Computed values

Compound, Case, Theory, Remark, Result
amorphous Ga-Zn oxide (Ga:Zn = 1:1), "Zn atom (bonded to 4 O at 1.91 to 2.04 Å), defect-free, quenched sample 8", LAK on r²SCAN geometries, such values missed their lab check; a learned potential made the glass, nuclear quadrupole coupling constant C_Q of ⁶⁷Zn 21.7 MHz
amorphous In-Zn oxide (In:Zn = 1:3), "Zn atom (bonded to 4 O at 1.88 to 2.02 Å), defect-free, quenched sample 6", LAK on r²SCAN geometries, such values missed their lab check; a learned potential made the glass, nuclear quadrupole coupling constant C_Q of ⁶⁷Zn 26.4 MHz
"In-Ga-Zn oxide (amorphous, 1:3:6 metal atomic ratio)", "Zn atom (bonded to 4 O at 1.92 to 2.08 Å), pristine, quenched model 6", r²SCAN with semicore states, such values missed their lab check; a learned potential made the glass, nuclear quadrupole coupling constant C_Q of ⁶⁷Zn -25.1 MHz
amorphous In-Zn-O with In:Zn = 1:2, "Zn atom (bonded to 3 O; to 4 O without the defect; 3.21 Å from the defect) at interstitial H (charge -1; as a hydroxyl; nearest metals Zn at 2.4 Å, Zn at 2.5 Å, In at 2.9 Å, Zn at 3.0 Å and In at 3.1 Å)", DFT-r2SCAN, "such values missed their lab check; a learned potential made the glass; it may ionize in a larger cell; metals trap two of the electrons, and in HSE06 such forms are almost never as stable as charge +1; includes a lasting rearrangement of the glass", nuclear quadrupole coupling constant C_Q of ⁶⁷Zn 49.2 MHz; quadrupolar asymmetry parameter ηQ 0.45